Calculated properties

With optB88-vdW//rev-vdW-DF2, we obtain for the surface step Ir(acac)(CO)2* → Ir(CO)2* + acac* on the iridium (211) surface predosed with 7.7 O per nm² (1.82 nm² cell, acac: acetylacetonate) (remark: the same calculation in rev-vdW-DF2 missed its lab check on clean surfaces' barriers) a saddle-point energy with respect to the gaseous reactant of -0.53 eV and a transition-state energy relative to that on the clean surface, both referenced to the gas phase of 3.68 eV.
Calculations on vanadium (V, which isn't a vacancy) on Ti's site in anatase TiO2 [I41/amd] (charge 0, spin 1/2, about Cs symmetry, nucleus: O with 2 Ti at 1.88 to 1.90 Å and 1 V at 2.08 Å, 2.08 Å from the atom with the most spin) with HSE yield a ¹⁷O A-tensor eigenvalue of smallest magnitude of 2.91 MHz, a ¹⁷O principal hyperfine coupling constant (middle by magnitude) of 4.10 MHz, a ¹⁷O A-tensor eigenvalue of largest magnitude of -5.96 MHz and a core spin-polarisation contribution to A_iso(¹⁷O) of 1.30 MHz.
With r²SCAN, we obtain for a near-interface V_O–H complex for Al-doped HfO2/SiO2 on Si(001) (0.5 Å into the amorphous SiO2 from interface 2, the first interface of SiO2 with HfO2) (remark: one site in one model; the passivant doesn't stay bonded at the defect; includes a wider rearrangement of the stack; the same calculation in HSE06 missed its lab check) an Et − Ev (+1/-1), Si of 0.53 eV.
With r²SCAN, we obtain for diffusion of the interstitial N along the coincidence interface of NiAl(110) with Ru(0001) (matched at 8:15 surface cells, rotated by 30°, Ru strained by -0.2% and -2.2%) (remark: this method missed its lab check; an idealized interface) a ΔEm ([001]) of 1.50 eV, a ΔEm ([1-10]) of 1.17 eV, a lowest-direction migration energy relative to bulk of 0.63 eV and a migration barrier in the easiest direction minus the bulk's, plus the segregation energy of -0.41 eV.
Calculations on an Pd atom inserted into amorphous Ru80P20 (inserted into the largest voids, then relaxed, average over sites) with r²SCAN (remark: not checked against measurements; a learned potential made the glass) yield a solution energy relative to bulk Pd of 0.98 eV.
Calculations on an In atom (bonded to 5 O; 3.98 Å from the defect) at an O vacancy (charge 0; the missing O was bonded to 1 In, 2 Ga and 1 Zn; nearest metals Ga at 1.6 Å, Ga at 1.6 Å, In at 2.2 Å, Zn at 2.4 Å and In at 3.7 Å) in amorphous multicomponent oxide with In, Ga and Zn cations in a mole ratio of 2:1:1 with LAK on r²SCAN geometries (remark: such values missed their lab check, which had only other elements; a learned potential made the glass) yield a QCC C_Q for In-115 of -213 MHz.
With G0W0@ωB97X-D3(BJ)//ωB97X-D3(BJ), we obtain for gaseous GeCl3(NiPr2) (name: trichloro(diisopropylamino)germane) an ionisation energy of occupied level 13, counted from the highest, degenerate levels grouped of 14.9 eV, an ionisation energy of occupied level 14, counted from the highest, degenerate levels grouped of 15.3 eV, an ionisation energy of occupied level 15, counted from the highest, degenerate levels grouped of 15.9 eV, an ionisation energy of occupied level 16, counted from the highest, degenerate levels grouped of 16.8 eV, an ionisation energy of occupied level 17, counted from the highest, degenerate levels grouped of 17.6 eV and an ionisation energy of occupied level 18, counted from the highest, degenerate levels grouped of 19.2 eV.
With r²SCAN, we obtain for the Li_{Al} defect in yttrium aluminum garnet (Al5Y3O12) (Wyckoff 24d, CN = 4 (O), d_avg = 1.77 Å) (remark: this charge state isn't settled) a lithium Bader net charge at a total defect charge of +2 of 0.88 e, a lithium Bader net charge at a total defect charge of +1 of 0.88 e and a lithium Bader net charge at a total defect charge of -2 of 0.88 e.
With GGA-PBEsol, we obtain for NaCl-type GaN with 8.33% Mg and 4.17% Ta substitution on the cation sublattice (cell and ions relaxed to zero stress, single Ga42Mg4Ta2N48 SQS cell) (remark: not checked against measurements) a lattice parameter a of 4.245 Å.
With HSE, we obtain for Ga_Mo point defect in suspended monolayer 2H-MoTe2 a most positive stable charge state of 1 e and a q_min (stable charge states) of -2 e.
Calculations on an O atom (neighbours In at 2.04 Å (which has 6 O), In at 2.08 Å (6 O), In at 2.19 Å (6 O)) in amorphous multicomponent oxide with In, Ga and Zn cations in a mole ratio of 3:1:2 (defect-free, melt-quenched sample 7, broadened by 1 eV, energy scale aligned to the experimental peak of ZnO) with r²SCAN with half a core hole (remark: not checked against measurements; a learned potential made the glass) yield an oxygen K-edge photoabsorption cross section at peak 1 of 2 of 1.19 Mb and an O K-edge XANES peak height (absolute cross section, 2nd of 2 peaks) of 0.91 Mb.
With r²SCAN with HSE06 band edges, we obtain for the Se_{O} defect in rhombohedral lead zirconium titanium oxide Pb2ZrTiO6 [R3m] (occupying the 9b position with 1 Ti and 1 Zr neighboring it at an average of 2.05 Å, atoms exchanged with the pure elemental phases) (remark: a lower state may be missing; not checked against measurements) a defect formation energy at mid-gap of 4.46 eV and a stable charge state q at midgap EF of 0.00 e.
With RPBE ΔSCF on r²SCAN+rVV10 geometries, we obtain for a C atom (bonded to 3 H and C, and to Ru of the surface) of intact adsorbed Hf(MeCp)2Me(OMe) on uncovered (0001) face of ruthenium (0.63 nm⁻² coverage) (remark: its lab check passed, but had no case like this; partly dissociated, with a bond stretched by over 18%; at best metastable, as a reacted form is lower) a C 1s core-level binding energy relative to EF (calibrated against one experimental peak) of 284.38 eV.
With RPBE on rescaled r²SCAN geometries, we obtain for an unsupported (010) film with a thickness of 1.38 nm, made of orthorhombic palladium silicide PdSi [Pnma] (8-monolayer film, J ∥ [100], 300 K) (remark: not checked against measurements) a ballistic conductance per unit width at E − EF = -0.2 eV of 7.53 G₀/nm, a ballistic conductance per unit width at E − EF = -0.1 eV of 7.35 G₀/nm, a ballistic conductance per unit width at E − EF = +0.1 eV of 8.75 G₀/nm and a ballistic conductance per unit width at E − EF = +0.2 eV of 8.99 G₀/nm.
Calculations on the reaction SiCl4(g) → SiCl3* + Cl* (dissociative adsorption; SiCl3 goes to the Si rest atom and Cl to the Si adatom) at an adatom and the nearest rest atom (bare Si and bare Si) on clean Si(111)-2×2 with adatoms (1.54 nm² cell) with r²SCAN+rVV10 (remark: its k-points omit Γ, so the gap may be too wide) yield a highest occupied level of the slab relative to the vacuum level before the reaction of -5.12 eV and a lowest unoccupied eigenvalue of the slab prior to the step (E_vac = 0) of -4.34 eV.
With r²SCAN on HSE06 geometries, we obtain for the Al_{Zr}-Al_{Zr} complex in baddeleyite (ZrO2) (charge -1, spin 1/2, about C1 symmetry, nucleus: O with 1 Al at 1.96 Å and 2 Zr at 2.02 to 2.04 Å, 2.54 Å from the atom with the most spin) (remark: this charge is never the stable one) an e²qQ/h for ¹⁷O of -0.60 MHz and a ∫(ρ↑ − ρ↓) dV over the atom's Voronoi cell of 0.039 electrons.